Al2ScInN4 (aluminum scandium indium nitride) in P2/m, No. 10, uniaxial strain ε = +0.8% along [001]
functional: SCAN
remark: doubtful
mean electron effective mass: 0.58 electron masses

LuYTa2O8 (lutetium yttrium tantalum oxide) in C2, No. 5
functional: r²SCAN
calculated band gap: 4.6 eV

CaZnO2 in P-4m2
functional: SevenNet-l3i5 (machine-learned potential)
formation energy: -2.1 eV per atom

ZnO (zinc oxide), uniaxial strain ∥ [0001]: +2.4%, transverse dimensions constant
functional: GW (G0W0 from PBEsol)
calculated band gap: 1.7 eV
experiment: unstrained ZnO (wurtzite, P63mc): band gap 3.37 eV (bulk)

galena (PbS) in Fm-3m, -1.5% uniaxial strain along [001]
functional: GGA-PBE
energy relative to the unstrained cell: 2.570 meV/atom
uniaxial stress, positive in tension: -2.055 GPa

intermetallic Zn3Bi in I4/mmm, No. 139
functional: PET-OMat-S (machine-learned potential)
volume: 21 Å³ per atom

WMoO6 (tungsten molybdenum oxide) in P21, No. 4, (001) in-plane biaxial strain of -2%
functional: GGA-PBE
mean electron effective mass: 0.68 electron masses

Te5Se7 in P1, No. 1, (001) in-plane biaxial strain of +1%
functional: r2SCAN+D3(BJ)
calculated band gap: 0.4 eV